Computed values

CuPN2 (I-42d) | derived from AMSET without the carriers' screening of phonons (r2SCAN's bands fitted to HSE06's, with spin-orbit coupling), and from the phonons' Boltzmann equation (r2SCAN+rVV10) | peak figure of merit with holes at 900 K for the lattice scaled from 300 K 0.15
orthorhombic Sb₂Se₃ (Pnma) | r2SCAN's bands fitted to HSE06's (with spin-orbit coupling) | band gap of the bands used, in HSE06 with spin-orbit coupling 1.24 eV